GaZrHf₂ (space group P4/mmm) by r2SCAN -> V_zz at the Hf nucleus -9.25 ×10²¹ V/m², Hf-site field-gradient asymmetry parameter 0.13, Hf NQCC (absolute value) 753 MHz, highest zero-field quadrupole resonance frequency of the Hf nuclei 161 MHz, V_zz at the Zr nucleus -2.36 ×10²¹ V/m², Zr-site field-gradient asymmetry parameter 0.00